An O atom (bonded to 1 In, 1 Ga and 1 Zn at 1.83 to 2.09 Å) in low-density a-InGaZnO4 (ρ = 4.75 g/cm³) (defect-free, quenched sample 2) was studied in r2SCAN with semicore states (remark: such values missed their lab check; a learned potential made the glass), where its NQCC C_Q for ¹⁷O equals 4.91 MHz.